Within optB86b-vdW, Ti$_{Ta}$ in TaReSi (space group P31m) (site fraction 1/9) is found to have an average DOS within approximately ±0.4 eV of the Fermi level of 0.572 states/eV per atom. Within hybrid DFT (HSE06), the (10-10) CdZn$_{2}$S$_{2}$Se surface (space group P6$_{3}$mc) (3.4 Å slab) is found to have an average distance from each atom to its closest neighbor of 2.311 Å, a geometric slab thickness excluding atomic radii of 2.256 Å and a shortest interatomic distance of 2.252 Å. Na$_{K}$ in RbKMg$_{2}$H$_{6}$ (space group P4/mmm) (site fraction 1/4) was studied in PET-OMat-S+D3(BJ) (machine-learned potential), where its substitutional energy equals 0.5 eV. Within DFT (r2SCAN), the (10-11) VW$_{8}$Mo$_{4}$ surface (space group R-3m) (7.6 Å slab) is found to have a surface energy of 3.8 J/m². Within DFT-PBEsol, the (100) NbW$_{4}$Mo surface (space group C2/m) (15.5 Å slab) is found to have a workfunction of 4.3 eV. Within MS-PBEl, Cr$_{7}$Ge (space group P4/mmm) (intermediate defect pair) (remark: doubtful) is found to have an average DOS within approximately ±0.4 eV of the Fermi level of 0.458 states/eV per atom, a spin polarisation near the Fermi level of -75.79 %, a M$_{tot}$ per cell of 4.103 μ_B and a maximum site-projected spin moment of 2.413 μ_B. A neutral Al vacancy in PtZn2Al (space group P63/mmc) (32-atom cell, from the pure elements) was studied in vdW-DF-cx (remark: doubtful: it includes the strain energy of another functional's geometry), where its defect formation energy equals 2.2 eV. Within DFT-PBEsol, the (111) surface of Co3Pd (space group Pm-3m) (4.1 Å film) is found to have a surface energy of 2.1 J/m². Within PBEsol+SOC, the (110) L10 FeNi surface (space group P4/mmm) (5.2 Å slab) is found to have a surface energy of 2.7 J/m². the (110) RhPdZnGa surface (space group F-43m) (4.2 Å slab) was studied in PET-MAD-S 1.6 (machine-learned potential), where its surface energy equals 1.5 J/m². the (001) LiYF$_{4}$ surface (space group I4$_{1}$/a) (13.3 Å slab) was studied in r2SCAN+SOC, where its ionisation energy equals 9.2 eV. Within DFT-PBEsol, Sn$_{Cu}$ (site 2 of 2) in famatinite-type Cu$_{3}$SbSe$_{4}$ (site fraction 1/12) is found to have an average DOS within approximately ±0.4 eV of the Fermi level of 0.409 states/eV per atom. Within PBEsol+SOC, the (101) surface of BaYCo4P4 (space group P4/mmm) (3.5 Å film) is found to have a workfunction of 4.5 eV. Within DD-PBE0, a neutral Cr interstitial in BiCrF6 (space group R-3) (32-atom cell) (remark: doubtful: the run may have ended in a false, metastable or unconverged electronic or spin state) is found to have a calculated largest eigenvalue gap in the neighborhood of the Fermi level of 2.608 eV and a calculated electronic gap between occupied and empty levels of 0.000 eV. VNi$_{2}$Zn (space group P4/mmm) was studied in r2SCAN+rVV10, where its V/N equals 11 Å3/atom. Neutral Vac$_{Zn}$ in Ir$_{2}$Zn$_{2}$B (space group P4/mbm) (40-atom cell, chemical potentials of the pure elements) was studied in SOGGA (remark: doubtful: it includes the strain energy of another functional's geometry), where its defect formation energy equals 1.6 eV.